DFT results

rev-vdW-DF2 predicts that the band of the symmetric Si-C stretch of CH3 bonded to Si (mixed with the bend of NH bonded to two Si; one mode per cell) at the reacting site after the step N-H* + SiMe3(NMe2) → N-SiMe3* + HNMe2 on alpha-cristobalite SiO2 (101) surface carrying 4.9 × 10¹⁴ NH2/cm² (cell covering 1.6 square nanometres) (remark: such values missed their lab check in r2SCAN+rVV10; one of several forms of this termination; the product may have lower forms; less sure, as it couples to atoms that were held) has a harmonic wavenumber of 606 cm-1.
PBEsol at r2SCAN's lattice predicts that the (Te_Si + N_i) complex in silicon (charge +1, Cs symmetry, local vibrational mode: the 3rd highest of 3, mostly of atoms other than the defect's N) has a harmonic wavenumber (64-site cell, one k-point) of 580 cm-1.
PBEsol gives the band of the antisymmetric Mo-Cl stretch of Cl bonded to Mo (mixed with the skeletal bend at Mo bonded to four Cl and N; one mode per cell) at the reacting site before the step N-MoCl4* + NH3 → N-MoCl3(NH2)* + HCl (earlier: MoCl5 binds at N-H and loses Cl as HCl; one surface proton had also moved) on β-Si3N4(0001) with 6.0 NH2 and 6.0 NH per nm² (1.5 nm² cell) (remark: such values missed their lab check in r2SCAN+rVV10; less sure, as it couples to atoms that were held) a harmonic wavenumber of 381 cm-1.
RPBE at r2SCAN's lattice predicts that the (Sn_Hf + N_i) complex in monoclinic hafnia (charge +1, C1 symmetry, local vibrational mode: the only one) (remark: its lab check passed, but had no case like this) has a harmonic wavenumber of 852 cm-1.